Simulation summary

- aqueous AlCl2(H2O)-NH2 + H3PO4 reaction (Al–N cleavage, AlN cluster model), with 3 extra explicit water molecules and 1 M etchant, route where the new group first attaches to the metal: LC-ωPBE-D3(BJ)/SMD//B3LYP-D4 (remark: this method missed its lab check; the metal has fewer neighbors than in many solids, so may react far more easily than its film; the metal may hold too few waters; ωB97M-V's barriers on metals are below measured ones) largest free energy barrier at 25 °C measured from the reactants or any preceding minimum 66.1 kJ/mol, log10 k (Eyring, per bond, k in s⁻¹, 25 °C, 1 M etchant) 1.2
- α-cristobalite SiO2(101) terminated by 4.9 non-geminal single silanol groups per nm², reaction O-Mn(C5H5)* + N2H4 → O-Mn(NHNH2)* + CpH (co-reactant's ligand exchange; following O-H* + MnCp2 → O-Mn(C5H5)* + CpH; the grafted Mn is bonded to one O and one OH of the surface), 1.63 nm² slab cell: transition-state theory on HSE06-D3(BJ)//r2SCAN+rVV10 (remark: r2SCAN+rVV10 missed its lab check on barriers; the products lie above the transition state; the reference surface isn't in its lowest form) log10(rate/s⁻¹) per free site from the gas at 1 Torr, 200 °C 0.6, log10(rate/s⁻¹) per free site from the gas at 1 Torr, 300 °C 0.7, log10(rate/s⁻¹) per free site from the gas at 1 Torr, 400 °C 0.7, log10 of the rate constant in s⁻¹ from the adsorbed state at 100 °C -0.6, log10 of the rate constant in s⁻¹ from the adsorbed state at 200 °C 2.1, log10 of the rate constant in s⁻¹ from the adsorbed state at 300 °C 3.9
- Cl-covered Si(100)-p(2×1) with all dimers doubly occupied (one Cl per dimer Si), O atom (in C13H17HfO; bonded to C and Hf) of reacted Hf(MeCp)2Me(OMe) (split into C13H17ClHfO (with Cl from the slab, with no bond to the surface) and CH3 (on Si)), θ = 0.42 nm⁻²: PBEsol ΔSCF on r2SCAN+rVV10 geometries (remark: not checked against measurements; other products may be lower) core-level O 1s binding-energy shift (relative to O bonded to C and Hf in gaseous Hf(MeCp)2Me(OMe)) -0.45 eV
- a-In–Ga–Zn–O with cation ratio In:Ga:Zn = 1:2:1, Ga atom (bonded to 4 O; 3.74 Å from the defect) at an O vacancy holding two H (charge 0; as two H on metals; the missing O was bonded to 1 In, 1 Ga and 1 Zn; nearest metals Zn at 1.8 Å, Ga at 2.1 Å, In at 2.6 Å, Ga at 3.1 Å and Ga at 3.2 Å): HSE06 on r2SCAN geometries (remark: such values missed their lab check; a learned potential made the glass) ⁷¹Ga quadrupole coupling C_Q (eQV_zz/h) 18.3 MHz
- the aqueous cleavage of the Si-N bond of Si(NH2)2(OH)-NHSiH3 (a cluster model of silicon nitride) by F⁻, 6 further explicit waters, etchant at 1 mol/L, associative path: ωB97M-V/SMD//B3LYP-D4 (remark: this method missed its lab check; the change with temperature is unreliable; ωB97M-V's Si-N barriers are far below those from measured etch rates) largest free energy barrier at 80 °C measured from the reactants or any preceding minimum 62.6 kJ/mol, log10 k (Eyring, per bond, k in s⁻¹, 80 °C, 1 M etchant) 3.6
- H interstitial defect in the vicinity of the monoclinic ZrO2(001)/a-SiO2 interface, 0.4 Å from interface 1 in a-SiO2, bonded to 1 O for q = +1 and to 2 Zr for q = -1: HSE06 (remark: one site in one model; a metastable level; the H stays a proton, with its electrons on the stack's own atoms; its depth differs with its charge; this method missed its lab check; includes rebonding) E_opt(-1→0) above the valence-band top of monoclinic ZrO2 0.68 eV, ionic relaxation energy in charge state 0 after a vertical transition from charge state -1 2.80 eV, ΔQ between the relaxed geometries of charge states 0 and -1 5.0 amu^½ Å
- substrate-free TiO2 film (tetragonal rutile, P42/mnm) with (110) orientation and 6 layers of cations, p(2×1), clean surfaces, 2 substitutional Dy at Ti sites with 1 O vacancy per 38 Å² cell, dopants in the middle of the film: r2SCAN+rVV10 (remark: not checked against measurements; the k-mesh can miss a band edge; 4f levels left out) ionization energy of the surface with the higher vacuum level 7.81 eV, ionization potential (IP) at the face with the lower vacuum level 7.13 eV, higher-vacuum-level-side electron affinity 5.86 eV, lower-vacuum-level-side electron affinity 5.19 eV, calculated band gap (counting any surface states) 1.94 eV
- β-Si3N4(0001) with 6.0 NH2 and 6.0 NH per nm², band of the symmetric N-H stretch of NH2 bonded to Si (one mode per cell) at the reacting site after the step Ru(chd)(CO)3 → Ru(chd)(CO)2* + CO (chd = 1,3-cyclohexadiene), 1.5 nm² cell: rev-vdW-DF2 (remark: such values missed their lab check in r2SCAN+rVV10; the product may have lower forms) ν̃_harm 3371 cm⁻¹
- B4 zinc oxide, Rh_Zn, charge +1, spin 1, about C3v symmetry, nucleus: Rh with 5 O at 2.04 to 2.08 Å, part of the defect and with the most spin: r2SCAN on HSE06 geometries (remark: transition-metal guests' couplings missed their lab check; the orbital term is left out, and may be large) ¹⁰³Rh isotropic hyperfine coupling constant A_iso 59.6 MHz, anisotropic ¹⁰³Rh hyperfine constant b (A∥ = a + 2b) 22.4 MHz
- the aqueous conversion of [Zr(C4H3O6)(OH)2(H2O)2]⁻ (distorted pentagonal bipyramidal, singlet, ligand bound by 1 alcohol O, 1 alcohol OH and 1 carboxyl O, protonated at coordinated alcohol O) to [Zr(C4H4O6)(OH)3]⁻ (octahedral, singlet, ligand bound by 1 alcohol OH and 2 carboxyl O, protonated at alcohol O and coordinated alcohol O), balanced by liquid water; ligand, in any protonation state: L-tartrate: ωB97M-V/SMD//B3LYP-D4 with no outer waters (remark: not checked against measurements) ΔG°(25 °C) -21.4 kJ/mol
- M-phase (P21/c) Hf0.5Zr0.5O2 (001) film with 6 layers of metal ions and vacuum on both sides, Hf and Zr in alternate planes, 2×1 cell, bare, doped with 1 Ti for Hf per 53 Å² cell, dopants in the second cation layer at the face with the lower vacuum level before doping: r2SCAN+rVV10 (remark: not checked against measurements; the k-mesh can miss a band edge) ionisation energy at the face with the higher vacuum level before doping 7.84 eV, IE at the face with the lower vacuum level in the undoped film 7.36 eV, electron affinity on the side that had the higher vacuum level in the undoped film 4.54 eV, electron affinity at the face with the lower vacuum level before doping 4.05 eV, calculated band gap (counting any surface states) 3.31 eV
- VCl4 + HI → VCl3I + HCl (gas-phase protonolysis): transition-state theory with Eckart tunneling on PBE0-D3(BJ)//ωB97X-D3(BJ) (remark: the same calculation in ωB97M-V missed its lab check on rates) log10 rate constant (cm3 molecule-1 s-1, 100 °C, high-P limit) -20.3, log10 rate constant (cm3 molecule-1 s-1, 200 °C, high-P limit) -18.7, log10 rate constant (cm3 molecule-1 s-1, 300 °C, high-P limit) -17.6, log10 rate constant (cm3 molecule-1 s-1, 400 °C, high-P limit) -16.8